First-principles data

Ta2N in P-31m, dilute Al solute / r²SCAN (remark: it replaces Ta; with a chemical potential of -0.39 eV for the replaced atom) / enthalpy of solution from the pure element 1.01 eV
hexagonal Al3 C5 Hf3 in P6_3/mmc, No. 194, isolated Si impurity / r²SCAN (remark: it replaces Al; with a chemical potential of -0.42 eV for the replaced atom) / enthalpy of solution from the pure element 0.21 eV
rhombohedral Ca1 Ir3 Si7 in R-3c, No. 167, isolated Sc impurity / r²SCAN (remark: it replaces Ca; with a chemical potential of -2.0 eV for the replaced atom) / enthalpy of solution from the pure element -2.79 eV
C14 WFe2, isolated Cu impurity / r²SCAN (remark: it replaces Fe; with a chemical potential of 0.0 eV for the replaced atom) / enthalpy of solution from the pure element 0.43 eV
tetragonal Ge2 Hf3 in P4/mbm, No. 127, isolated Zn impurity / r²SCAN (remark: it replaces Ge; with a chemical potential of -1.13 eV for the replaced atom) / enthalpy of solution from the pure element 0.23 eV
tetragonal Cu2 Hg1 Sn1 Te4 in I-42m, No. 121, isolated Mn impurity / r²SCAN+rVV10 (remark: it replaces Hg; with a chemical potential of -0.25 eV for the replaced atom) / enthalpy of solution from the pure element -0.88 eV
orthorhombic B3 Nb2 in Cmcm, No. 63, dilute O_B defect / r²SCAN (remark: with a chemical potential of -0.56 eV for the replaced atom) / enthalpy of solution from the pure element -1.14 eV
hexagonal Ru7 W1 in P-6m2, No. 187, isolated Pd impurity / r²SCAN (remark: it replaces Ru; with a chemical potential of -0.01 eV for the replaced atom) / enthalpy of solution from the pure element 0.28 eV
BaIr2Si2 in P21/c, dilute P solute / r²SCAN (remark: it replaces Si; with a chemical potential of -1.85 eV for the replaced atom) / enthalpy of solution from the pure element -2.11 eV
permingeatite (Cu3SbSe4), isolated Fe impurity / r²SCAN (remark: it replaces Sb; with a chemical potential of -0.5 eV for the replaced atom) / enthalpy of solution from the pure element -0.89 eV
tetragonal Hf1 Ni4 P2 in P4_2/mnm, No. 136, dilute N_P defect / r²SCAN (remark: with a chemical potential of -1.81 eV for the replaced atom) / enthalpy of solution from the pure element 0.78 eV
orthorhombic Pd1 Yb3 in Pnma, No. 62, isolated Sn impurity / r²SCAN (remark: it replaces Pd; with a chemical potential of -2.06 eV for the replaced atom) / enthalpy of solution from the pure element -1.32 eV
orthorhombic Ir1 O8 Ru3 in Immm, No. 71, isolated Al impurity / r²SCAN (remark: it replaces Ru; with a chemical potential of -1.38 eV for the replaced atom) / enthalpy of solution from the pure element -6.01 eV
orthorhombic Co1 Mn1 P1 in Pnma, No. 62, isolated In impurity / r²SCAN (remark: it replaces P; with a chemical potential of -1.55 eV for the replaced atom) / enthalpy of solution from the pure element 2.19 eV
AlB2-type manganese diboride in P6/mmm, No. 191, isolated Al impurity / r²SCAN (remark: it replaces Mn; with a chemical potential of -0.86 eV for the replaced atom) / enthalpy of solution from the pure element 0.68 eV
orthorhombic Ba1 Ge2 Ru2 in Fddd, No. 70, isolated Mg impurity / r²SCAN (remark: it replaces Ba; with a chemical potential of -1.6 eV for the replaced atom) / enthalpy of solution from the pure element 0.73 eV
C49 titanium disilicide, isolated Y impurity / r²SCAN (remark: it replaces Ti; with a chemical potential of -1.64 eV for the replaced atom) / enthalpy of solution from the pure element -0.37 eV
monoclinic Ge1 Si3 Ti4 in P2_1/m, No. 11, isolated Ga impurity / r²SCAN (remark: it replaces Si; with a chemical potential of -0.27 eV for the replaced atom) / enthalpy of solution from the pure element 0.08 eV
TiSb2 in I4/mcm, dilute Cu solute / r²SCAN (remark: it replaces Ti; with a chemical potential of -1.25 eV for the replaced atom) / enthalpy of solution from the pure element 1.27 eV
rhombohedral B6 Ni12 Y1 in R-3m, No. 166, isolated Sb impurity / r²SCAN (remark: it replaces Y; with a chemical potential of -2.38 eV for the replaced atom) / enthalpy of solution from the pure element 1.86 eV
tetragonal niobium arsenide in I4_1md, No. 109, isolated Ir impurity / r²SCAN (remark: it replaces Nb; with a chemical potential of -1.35 eV for the replaced atom) / enthalpy of solution from the pure element 1.43 eV
cubic Cu6 O8 Y1 in Fm-3m, No. 225, isolated Rh impurity / r²SCAN (remark: it replaces Y; with a chemical potential of -8.09 eV for the replaced atom) / enthalpy of solution from the pure element -0.36 eV
cubic Ge1 Ir1 Mn3 in P2_13, No. 198, isolated Mo impurity / r²SCAN (remark: it replaces Mn; with a chemical potential of -0.2 eV for the replaced atom) / enthalpy of solution from the pure element 0.51 eV
vanadium aluminum carbide MAX phase, dilute F_C defect / r²SCAN (remark: with a chemical potential of -1.49 eV for the replaced atom) / enthalpy of solution from the pure element -0.92 eV